Calculated properties

With rev-vdW-DF2, we obtain for the reaction RhO(chd)* → Rh(chd)* + O* on Rh(111) (chd: 1,3-cyclohexadiene) (remark: this method puts whole depositions too far uphill) a ΔrE for separately adsorbed species of -0.15 eV. With HSE06 (partly with r²SCAN force constants) + T-matrix and Boltzmann transport, we obtain for the La_Zn defect in ZnO (1E20 defects/cc, defect charge +1, free-carrier scattering off) (remark: the same calculation in r2SCAN missed its lab check on dopants that give free carriers; the longest shear waves are probably too slow) a mean phonon-defect scattering rate at 0.5 THz (mass perturbation only) of 0.014 ns⁻¹ and a mean phonon-defect scattering rate at 1 THz (mass perturbation only) of 0.25 ns⁻¹. Calculations on polar orthorhombic ZrO2 (space group Pca2_1) with 12.5% of the cations replaced by Al and 6.25% of the anions replaced by F (fully relaxed, one Zr28Al4O60F4 SQS, lowest unconstrained polarization switching pathway found for 32 f.u.) with LDA (remark: not checked against measurements; the polar phase is strongly distorted; a more distorted form of the stress-free polar phase is lower) yield a transition-state energy for polarization switching, relative to the initial polar state of 29.6 meV per formula unit. With scalar-relativistic MP2, we obtain for an isolated pair of neutral Mg and V atoms (lowest electronic state found, relative to the separate atoms) (remark: not checked against measurements) a two-body interaction energy at 2.2 Å separation of 0.511 eV, a two-body interaction energy at 2.4 Å separation of -0.015 eV and a two-body interaction energy at 2.6 Å separation of -0.242 eV. With B2GP-PLYP-D3(BJ)//ωB97X-D3(BJ), we obtain for the gas-phase dissociation ZrBr → Zr + Br (remark: not checked against measurements; includes a large, rough spin-orbit shift; a ground state's spin is unsure; an atom's spin-orbit lowering may be too small) an energy required to break the bond at T = 0 K of 4.02 eV. With r2SCAN, we obtain for a Ga atom (bonded to 4 O; 3.60 Å from the defect) at an O vacancy holding one H (charge -1; as H on metal; the missing O was bonded to 1 Ga and 3 Zn; nearest metals Zn at 1.8 Å, Zn at 1.9 Å, Zn at 2.0 Å, Ga at 3.0 Å and In at 3.3 Å) in amorphous InGaZnO4 (a-InGaZnO4) (remark: not checked against measurements; a learned potential made the glass; it may ionize in a larger cell; metals trap two of the electrons, and in HSE06 such forms are almost never as stable as charge +1; without the cell's charged background, about 0.2 eV higher per unit of positive charge; with the core hole its sign may differ) an initial-state contribution to the Ga 1s binding energy shift from the average over Ga atoms in the defect-free film of -0.05 eV and an initial-state Ga 1s core-level shift (CLS) from the same atom's binding energy in the pristine structure of -0.26 eV. With HISS, we obtain for V_O near the a-ZrO2/a-Al2O3 interface (a-Al2O3 side, 0.9 Å from interface 1, local coordination 2 Al + 1 Zr) (remark: one site in one model; a metastable level in HSE06; includes a wider rearrangement of the stack; not converged with the cell's size; the same calculation in HSE06 missed its lab check) a +1/0 trap level above the valence band edge of amorphous ZrO2 of 4.31 eV. With PBEsol + Landauer transport, we obtain for ruthenium impurity at the Σ5 (210)[001] symmetric tilt boundary in fcc copper (taking the place of copper atoms, 7.0 solute atoms per square nanometre) (remark: the same calculation in r2SCAN missed its lab check on pure metals' clean boundaries; what a magnetic solute adds depends strongly on the functional; the functionals differ on the solute's moment; may not be converged) a change in specific resistance relative to the clean grain boundary of 0.542 fΩ m², a specific resistance of 0.681 fΩ m², an average probability of electron reflection of 44.2 % and an areal Landauer conductance of 0.6484 ×10¹⁵ S/m². With HSE06, we obtain for the (Sn_Ga–V_Ga) defect complex in GaN (charge -1, spin 1/2, about C1 symmetry, nucleus: Ga with 4 N at 1.95 Å, 3.48 Å from the atom with the most spin) (remark: the isotropic part lacks core polarization) an isotropic hyperfine parameter a(⁶⁹Ga) of -7.30 MHz and a ⁶⁹Ga anisotropic hyperfine parameter b (A∥ = a + 2b) of 0.47 MHz. With r²SCAN+rVV10//rev-vdW-DF2, we obtain for the reaction HI* + Br* → HBr* + I* on Mo(110) (remark: the same calculation in rev-vdW-DF2 missed its lab check) an activation barrier from reactants adsorbed at infinite separation of 0.21 eV. With LAK on r²SCAN geometries, we obtain for an O atom (neighbours Ga at 1.85 Å (which has 5 O), Ga at 1.87 Å (2 O), Ga at 1.96 Å (6 O); 2.94 Å from the defect) at an O vacancy holding one H (charge 0; as H on metal; the missing O was bonded to 3 Ga; nearest metals Ga at 1.6 Å, Ga at 1.8 Å, Ga at 2.3 Å, Ga at 3.4 Å and Ga at 3.5 Å) in a-GaZnO (Ga:Zn = 5:1) (remark: a learned potential made the glass; this form is never the stable one in HSE06) a site-projected s spin magnetisation (PAW sphere) of 0.006 electrons and an on-site p spin magnetisation within the PAW radius of 0.046 electrons. With DD-RSH-CAM, we obtain for B on O's site in cubic Y2O3 [Ia-3] (remark: the host's gap may be too wide) an acceptor ionization energy (-/0) of 5.54 eV and an Ec − ε(-/0) of 1.54 eV. Calculations on the band of the N-H stretch of weakly hydrogen-bonded NH bonded to two Si (one mode per cell) at the reacting site before the step N-H* + Hf(NMe2)4 → N-Hf(NMe2)3* + HNMe2 on (0001)-oriented β-Si3N4 with 6.0 NH2 and 6.0 NH surface species per nm² (slab model with a cell area of 1.5 nm²) with rev-vdW-DF2 (remark: not checked against measurements) yield an infrared band strength per cell for out-of-plane polarisation of 12 km/mol. Calculations on interstitial oxygen in amorphous indium gallium zinc oxide (In:Ga:Zn = 1:1:4) (at a site where it rests at charge 0 as a peroxide ion, with O bonded to Zn at 2.03 Å, Zn at 2.10 Å, Zn at 2.11 Å, and O bonded to Zn at 1.96 Å, In at 2.26 Å, Fermi level at the conduction band minimum, against ½O2) with r2SCAN (remark: a learned potential made the glass; not checked against measurements, and a related check on crystals missed; a single hole may be bound too weakly; one site in one model) yield an E_form, charge state -1 of 0.09 eV. With scalar-relativistic PBE0, we obtain for a pair of neutral Mn and Xe atoms in vacuum (lowest electronic state found, relative to the separated-atom limit) (remark: not checked against measurements) a two-body interaction energy at 3.5 Å separation of 0.097 eV and a two-body interaction energy at 3.75 Å separation of 0.042 eV. With PBE0-D3(BJ)//ωB97X-D3(BJ), we obtain for the gas-phase dissociative ionization e⁻ + AlCl2(OH) → AlCl(OH) + Cl⁺ + 2 e⁻ (remark: not checked against measurements) a thermochemical onset at 0 K of 17.86 eV. With HSE06, we obtain for the (Si_Al–V_Al) defect complex in alpha-Al2O3 (charge -1, spin 1/2, about C1 symmetry, nucleus: Al with 6 O at 1.86 to 1.94 Å, 1.89 Å from the atom with the most spin) a quadrupole coupling constant CQ(²⁷Al) of -3.71 MHz, a nuclear quadrupole coupling asymmetry η of 0.64, a Voronoi atomic spin population ρ of -0.005 electrons, a l = 0 projected spin population in the atom's PAW sphere of -0.002 electrons, a spin-up minus spin-down p occupation in the atom's PAW sphere of -0.004 electrons and a d-orbital spin population in the atom's PAW sphere of -0.001 electrons. Calculations on wurtzite Al0.67Sc0.33N alloyed with Zn at 8.33% of the metal sites and O at 8.33% of the non-metal sites (fully relaxed, single Al28Sc16Zn4N44O4 SQS, single domain) with LDA (remark: not checked against measurements) yield an elastic stiffness C11 of 299 GPa, an elastic stiffness C12 of 165 GPa, an elastic stiffness C13 of 136 GPa, an elastic stiffness C33 of 171 GPa and an elastic stiffness C44 of 100 GPa. Calculations on the reaction cyclo[CH2CH2CH2CH2CH2]* → cyclo[CH2CH2CH2CH2CH]* + H* on Al-terminated γ-TiAl(110) with r²SCAN+rVV10//rev-vdW-DF2 (remark: not checked against measurements; the slab's lower magnetic state isn't used) yield a ΔrE for separately adsorbed species of 0.20 eV. Calculations on the cell's unreacted Si-H bonds (9, held in place) around the step SiH2CH3* → SiH* + CH4(g) (at two bonded surface atoms (Si-SiH2CH3 and Si-H)) on H-terminated Si(110) (apart from the reaction site) (slab model with a cell area of 1.3 nm²) with PBEsol Born charges (remark: not checked against measurements; the product may have lower forms; rough, from few k-points) yield a summed IR stretch intensity (after the step, E ⊥ surface) of 49 km/mol. With PBEsol ΔSCF on r²SCAN+rVV10 geometries, we obtain for a C atom (in C12H31AlN3; bonded to 2 H, N and C; C-N 1.51 Å, C-C 1.51 Å; one of 2 alike) of reacted Al(NEt2)3 (turned into C12H31AlN3 (with H from the slab, on O)) on α-cristobalite SiO2(101) slab with single (Q3) silanols at a coverage of 4.9 nm⁻² (at a coverage of 0.61/nm²) (remark: its lab check passed, but had no case like this; other products may be lower) a C 1s binding energy (referenced to the vacuum level of the adsorbate-free surface, calibrated to one measured line) of 291.57 eV. With HSE06, we obtain for a single N atom adsorbed on a suspended 2H-MoTe2 monolayer (remark: the same atoms are lower as another defect; not checked against measurements) a binding energy of the free neutral atom to the sheet (positive if bound) of 0.63 eV. With ωB97X-D3(BJ), we obtain for gaseous MoCp⁻ (septet, anion of: (cyclopentadienyl)molybdenum) a centre-to-ligand Mo–C distance of 2.558 Å. Calculations on antipolar o-HfO2 (Pbca) (epitaxial constraint: polar phase (101), biaxial strain +1%, orientation chosen by lowest energy for this phase) with r²SCAN+rVV10 (remark: not checked against measurements) yield a smallest of the three pseudocubic lattice parameters of 5.015 Å, a median of the three pseudocubic lattice parameters of 5.069 Å and a longest edge of the pseudocubic cell of 5.243 Å. Calculations on a Zn atom (neighbours O at 1.94, 1.99 and 2.14 Å; H at 1.58 Å; nearest metal Zn at 2.77 Å; 1.58 Å from the defect) at an O vacancy holding one H (charge -1; as H on metal; the missing O was bonded to 2 In and 2 Zn; nearest metals Zn at 1.8 Å, In at 2.0 Å, Zn at 2.3 Å, In at 2.7 Å and In at 3.7 Å) in amorphous mixed oxide of indium, gallium and zinc in the atomic proportions 5:1:6 with r²SCAN ΔSCF (remark: not checked against measurements; a learned potential made the glass; it may ionize in a larger cell; metals trap two of the electrons, and in HSE06 such forms are almost never as stable as charge +1; without the cell's charged background, about 0.2 eV higher per unit of positive charge) yield a Zn 2p core-level binding energy shift relative to the Zn average in the defect-free film of 0.08 eV. Calculations on the gas-phase reaction Al(N(CH3)2)2Cp → Al(CH3NCH2)Cp + HN(CH3)2 with rev-vdW-DF2//PBE0-D3(BJ) (remark: not checked against measurements) yield a ΔH_298K of reaction of 231.6 kJ/mol. With scalar-relativistic r²SCAN, we obtain for a pair of neutral Be and Tl atoms in vacuum (lowest electronic state found, interaction energy divided by the bare nuclear Coulomb repulsion) (remark: not checked against measurements; lacks spin-orbit coupling, which matters here) an interatomic screening function at 0.7 Å separation of 0.0296, an interatomic screening function at 0.8 Å separation of 0.0208, an interatomic screening function at 0.9 Å separation of 0.0148, an interatomic screening function at 1 Å separation of 0.0106, an interatomic screening function at 1.1 Å separation of 0.00765 and an interatomic screening function at 1.2 Å separation of 0.00556. Calculations on the gas-phase dissociative electron attachment e⁻ + AlH3(py) → AlH2(py)⁻ + H (py: pyridine) with PBE0-D3(BJ)//ωB97X-D3(BJ) (remark: not checked against measurements; a ground state's spin is unsure) yield a thermochemical onset at 0 K of 2.51 eV. With PBEsol on r²SCAN geometries, we obtain for substitutional Au solute on the Ta site at a coherent (112) twin boundary in Ta [Im-3m] (after in-plane rigid-body translation from the ideal configuration) (remark: not checked against measurements) a segregation energy at the site closest to the fault plane (negative = bound) of -0.008 eV. Calculations on a free-standing (110) nanofilm (thickness 0.64 nm) of IrAl [Pm-3m] (3-layer slab at 300 K, current in the [001] direction) with PBEsol on rescaled r²SCAN geometries (remark: not checked against measurements) yield a ballistic conductance per unit width G/W of 8.85 G₀/nm, a G_ballistic/A of 1.08 ×10¹⁵ S/m², a conductance per unit cross section relative to bulk in the ballistic limit of 3.16 and a ratio of electrical conductivity to that of the bulk for a common constant relaxation time of 2.61. With LAK on r²SCAN geometries, we obtain for a Ga atom (bonded to 4 O; 2.49 Å from the defect) at interstitial H (charge -1; as H on metal; nearest metals Zn at 1.6 Å, In at 2.1 Å, Zn at 2.5 Å, Ga at 2.5 Å and Zn at 3.2 Å) in amorphous In-Ga-Zn oxide (In:Ga:Zn = 2:1:2) (remark: such values missed their lab check; a learned potential made the glass; usually not the lowest form at this charge; includes a lasting rearrangement of the glass) a ⁷¹Ga quadrupolar coupling constant C_Q of -22.9 MHz. With harmonic transition-state theory on RPBE//rev-vdW-DF2, we obtain for the surface reaction cyclo[CH2CH2CHCHCH](ads) → CpH(ads) + H(ads) on Ru(10-11) a 200 °C forward rate constant, log10(k/s⁻¹) of 12.4, a 300 °C forward rate constant, log10(k/s⁻¹) of 12.6, a 400 °C forward rate constant, log10(k/s⁻¹) of 12.7 and a log10 kb (s⁻¹ per site, unit coverages) at 300 °C of 8.6.